Calculated properties

We ran PET-MAD-S 1.6 (machine-learned potential) on Al4NP2As (P3m1, no. 156) and found that its shear modulus (Hill average) is 45.55 GPa, its Young's modulus (Hill average) is 117.4 GPa, its elastic constant C11 is 144.0 GPa, its elastic constant C12 is 69.10 GPa, its elastic constant C13 is 52.60 GPa and its elastic constant C33 is 197.7 GPa.
When PdNiSn4 (P4/mmm) is calculated with SevenNet-l3i5 (machine-learned potential), the shear modulus (Hill average) is 14.29 GPa, the Young's modulus (Hill average) is 40.28 GPa, the elastic constant C11 is 94.70 GPa, the elastic constant C12 is 72.52 GPa, the elastic constant C13 is 57.85 GPa and the elastic constant C33 is 103.4 GPa.
When Hf6CrOsRu4 (Immm, no. 71) is calculated with PET-OMat-S (machine-learned potential), the shear modulus (Hill average) is 90.18 GPa, the Young's modulus (Hill average) is 231.8 GPa, the Poisson's ratio (Hill average) is 0.285, the longitudinal speed of sound in a polycrystal is 4.641 km/s, the transverse speed of sound in a polycrystal is 2.545 km/s and the elastic Debye temperature is 328.1 K.
When C4H12Br4FeN (F-43m, no. 216) is calculated with SevenNet-l3i5+D3(BJ) (machine-learned potential), the shear modulus (Hill average) is 4.44 GPa, the Young's modulus (Hill average) is 11.32 GPa, the elastic constant C11 is 14.28 GPa, the elastic constant C12 is 5.44 GPa, the elastic constant C44 is 4.45 GPa and the Poisson's ratio (Hill average) is 0.275.
We ran PET-OMat-S (machine-learned potential) on Ba2MnTeO6 (Fm-3m, no. 225) and found that its shear modulus (Hill average) is 59.71 GPa, its Young's modulus (Hill average) is 152.3 GPa, its elastic constant C11 is 171.2 GPa, its elastic constant C12 is 84.22 GPa, its elastic constant C44 is 73.85 GPa and its Poisson's ratio (Hill average) is 0.276.
When In7Bi3As2Sb2 (R3m) is calculated with PET-MAD-S 1.6 (machine-learned potential), the shear modulus (Hill average) is 20.21 GPa, the Young's modulus (Hill average) is 52.25 GPa, the elastic constant C11 is 73.28 GPa, the elastic constant C12 is 28.79 GPa, the elastic constant C13 is 24.12 GPa and the elastic constant C33 is 76.97 GPa.
We ran PET-OMat-S (machine-learned potential) on ScPd2Sb (P63/mmc) and found that its shear modulus (Hill average) is 30.79 GPa, its Young's modulus (Hill average) is 84.70 GPa, its energy relative to the Fm-3m structure is 14.31 meV/atom, its Poisson's ratio (Hill average) is 0.376, its longitudinal speed of sound in a polycrystal is 4.317 km/s and its transverse speed of sound in a polycrystal is 1.928 km/s.
We ran SevenNet-0 (machine-learned potential) on In2SnS (P1, no. 1) and found that its shear modulus (Hill average) is 5.24 GPa, its Young's modulus (Hill average) is 14.57 GPa, its highest zone-centre vibration of the computed cell is 252.4 cm⁻¹, its energy relative to the I-42d order is -18.13 meV/atom, its Poisson's ratio (Hill average) is 0.391 and its longitudinal speed of sound in a polycrystal is 2.469 km/s.
When WCu5 (Amm2, no. 38) is calculated with PET-OMat-S (machine-learned potential), the shear modulus (Hill average) is 46.00 GPa, the Young's modulus (Hill average) is 125.9 GPa, the Poisson's ratio (Hill average) is 0.369, the longitudinal speed of sound in a polycrystal is 4.500 km/s, the transverse speed of sound in a polycrystal is 2.051 km/s and the elastic Debye temperature is 295.1 K.
When LuSbO4 (I4_1/amd, no. 141) is calculated with HSE06, the shear modulus (Hill average) is 53.19 GPa, the Young's modulus (Hill average) is 140.7 GPa, the elastic constant C11 is 225.3 GPa, the elastic constant C12 is 50.27 GPa, the elastic constant C13 is 91.70 GPa and the elastic constant C33 is 299.2 GPa.
When SnGe6Si (Amm2, no. 38) is calculated with PBEsol, the shear modulus (Hill average) is 42.26 GPa, the Young's modulus (Hill average) is 104.1 GPa, the Poisson's ratio (Hill average) is 0.232, the Vickers hardness (empirical estimate) is 6.382 GPa, the longitudinal speed of sound in a polycrystal is 4.888 km/s and the transverse speed of sound in a polycrystal is 2.888 km/s.
When InGa2Al2P5 (I-4m2) is calculated with PET-OMat-S (machine-learned potential), the shear modulus (Hill average) is 43.65 GPa, the Young's modulus (Hill average) is 109.6 GPa, the elastic constant C11 is 140.5 GPa, the elastic constant C12 is 28.70 GPa, the elastic constant C13 is 54.53 GPa and the elastic constant C33 is 115.2 GPa.
When Ir5Si3 (Cmmm, no. 65) is calculated with PET-OMat-S (machine-learned potential), the shear modulus (Hill average) is 121.5 GPa, the Young's modulus (Hill average) is 316.9 GPa, the Poisson's ratio (Hill average) is 0.304, the longitudinal speed of sound in a polycrystal is 5.221 km/s, the transverse speed of sound in a polycrystal is 2.773 km/s and the elastic Debye temperature is 385.3 K.
We ran PET-OMat-S (machine-learned potential) on YAu (Cmcm) and found that its shear modulus (Hill average) is 18.17 GPa, its Young's modulus (Hill average) is 50.69 GPa, its Poisson's ratio (Hill average) is 0.395, its longitudinal speed of sound in a polycrystal is 3.252 km/s, its transverse speed of sound in a polycrystal is 1.357 km/s and its elastic Debye temperature is 158.3 K.
We ran r²SCAN+rVV10 on PSiF7 (P-1, no. 2) and found that its shear modulus (Hill average) is 7.54 GPa, its Young's modulus (Hill average) is 18.50 GPa and its Poisson's ratio (Hill average) is 0.227.
We ran PET-OMat-S (machine-learned potential) on ZrNi8 (I4/mmm, no. 139) and found that its shear modulus (Hill average) is 73.81 GPa, its Young's modulus (Hill average) is 195.3 GPa, its elastic constant C11 is 305.3 GPa, its elastic constant C12 is 96.51 GPa, its elastic constant C13 is 152.2 GPa and its elastic constant C33 is 246.1 GPa.